First-principles data

| Compound | Case | Method | Remark | Result |
|---|---|---|---|---|
| non-crystalline Al2O3 with 7.2 surface OH groups per square nanometer | reaction triazole* → triazole at a full inhibitor layer of 1,2,4-triazole (bound by triazole + OH* → C2H2N3* + H2O; 2.7 per nm²), supercell area of 1.11 nm² | HSE06-D3(BJ)//r2SCAN+rVV10 | r2SCAN+rVV10 missed its lab check on layers' densities and losses; one patch of a glass that a learned potential made; the slab has a lower form | energy change of reaction, with the products still adsorbed 0.46 eV; ΔE_rxn to the separated products 1.77 eV; energy cost of desorbing the volatile by-product 1.31 eV |
| SiF3CH3* → CH3* + SiF3* on Ru(0001) | - | optB88-vdW//rev-vdW-DF2 | not checked against measurements | reaction energy with each species adsorbed separately -0.61 eV |
| the reaction AlBrCl2* → AlBrCl* + Cl* on Al/Sc-terminated Al3Sc(111) | - | r2SCAN+rVV10//rev-vdW-DF2 | this method puts whole depositions too far uphill | reaction energy with each species adsorbed separately -0.13 eV |
| amorphous SiO2 with 4.1 OH per nm², carrying the product of O-H* + Ru(dmpd)2 → O-Ru(dmpd)* + Hdmpd | reaction Ru(dmpd)* + H2 → RuH* + Hdmpd, supercell area of 1.45 nm² | r2SCAN+rVV10 | not checked against measurements; one patch of a glass that a learned potential made; the precursor's own reaction is doubtful; the slab has a lower form | reaction energy before product desorption, relative to the separated reactants -0.39 eV; energy of the separated products relative to the separated reactants 2.47 eV; energy cost of desorbing the volatile by-product 2.86 eV |
| bare W(110) | reaction Mo(C6H6)2 → C12H11Mo* + H* (by C-H scission) at a full inhibitor layer of aniline (bound by aniline → C6H6N* + ½ H2; 2.0 per nm²), 1.48 nm² cell | r2SCAN+rVV10 | not checked against measurements; a spectator ligand has slipped on or left its metal; a structure isn't fully relaxed; other bonds change too | reaction energy before product desorption, relative to the separated reactants -0.07 eV |
| reaction Rh(EtCp)(chd)* → Rh(cyclo[CH2CHCHCHCHCH])(EtCp)* + H* on Rh(111) | chd: 1,3-cyclohexadiene | r2SCAN+rVV10//rev-vdW-DF2 | this method puts whole depositions too far uphill; the slab's lower magnetic state isn't used | reaction energy with each species adsorbed separately -2.59 eV |
| *BH3 → *BH2 + *H on (CH3)3CN*-precovered Mo(110), 1.7 (CH3)3CN* nm⁻² | A = 1.75 nm² | r2SCAN+rVV10//rev-vdW-DF2 | not checked against measurements | reaction energy with each species adsorbed separately -0.40 eV |
| bare (111) face of copper | reaction Hf(MeCp)2Me(OMe) → C14H19HfO* + H* (by C-H scission; Hf(MeCp)2Me(OMe) = methoxo(methyl)bis(methylcyclopentadienyl)hafnium), supercell area of 1.48 nm² | optB88-vdW//r2SCAN+rVV10 | not checked against measurements | ΔEr for forming the adsorbed products from the non-interacting reactants, with the surface annealed -0.60 eV |